Calculated properties

Crystal	Space group	System	Theory	Remark	Result
4H-SiC	P63mc	interstitial Ta, in the lowest form on its migration path	HSE06	a rival form or path lies close; the supercell may bias an open shell's anisotropy; not checked against measurements	lowest principal value of the elastic dipole (positive if it expands the crystal) (charge 0) 23.4 eV; middle principal value of the elastic dipole (positive if it expands the crystal) (charge 0) 27.9 eV; highest principal value of the elastic dipole (positive if it expands the crystal) (charge 0) 30.2 eV
baddeleyite-type HfO2	-	Os atom occupying a Hf lattice site, minimum-energy configuration at every charge state	DD-r2SCAN	the supercell may bias an open shell's anisotropy; not checked against measurements	lowest principal value of the elastic dipole (positive if it expands the crystal) (charge -1, Fermi level at the valence band top) -4.9 eV; middle principal value of the elastic dipole (positive if it expands the crystal) (charge -1, Fermi level at the valence band top) 1.8 eV; highest principal value of the elastic dipole (positive if it expands the crystal) (charge -1, Fermi level at the valence band top) 5.5 eV